At the r2SCAN level, the (100) tetragonal Cu3Pt surface [#139] (5.6 Å thick) shows a mean distance to the nearest neighbour of 2.550 Å, a distance between the film's outermost nuclei of 3.728 Å and a shortest distance between two atoms of 2.537 Å.
At the r2SCAN level, the (100) tetragonal Rh8Ru surface [#139] (16.0 Å thick) shows a mean distance to the nearest neighbour of 2.611 Å, a distance between the film's outermost nuclei of 14.55 Å and a shortest distance between two atoms of 2.551 Å.
At the r2SCAN level, the (110) tetragonal NiYLa2 surface [#99] (4.9 Å thick) shows a mean distance to the nearest neighbour of 2.737 Å, a distance between the film's outermost nuclei of 2.786 Å and a shortest distance between two atoms of 2.581 Å.
At the HSE06 level, the (11-20) rhombohedral Cd3Mg2S3Te2 surface [#160] (6.4 Å thick) shows a mean distance to the nearest neighbour of 2.518 Å, a distance between the film's outermost nuclei of 5.114 Å and a shortest distance between two atoms of 2.360 Å.
At the PBEsol level, a (11-20) film of BaSr2Cu (about 9 Å thick (on the ordered crystal's own axes), with Ca for the outermost Ba) shows a mean distance to the nearest neighbour of 3.217 Å, a height between the outermost atoms of 6.721 Å and a distance from a replaced site to the nearest atom of the rest of the film of 3.900 Å.
At the HSE06 level, the (010) monoclinic Sc2Se3 surface [#11] (5.7 Å thick) shows a mean distance to the nearest neighbour of 2.534 Å, a distance between the film's outermost nuclei of 4.785 Å and a shortest distance between two atoms of 2.438 Å.
At the r2SCAN level, the (010) surface of SnGe2Te6 [C2/c] (12.3 Å film) shows a mean distance to the nearest neighbour of 2.670 Å, a distance between the film's outermost nuclei of 11.60 Å and a shortest distance between two atoms of 2.583 Å.
According to r2SCAN, the (10-10) hexagonal Al3Co2Ti3 surface [#189] (11.6 Å thick) has a mean distance to the nearest neighbour of 2.479 Å, a distance between the film's outermost nuclei of 10.38 Å and a shortest distance between two atoms of 2.316 Å.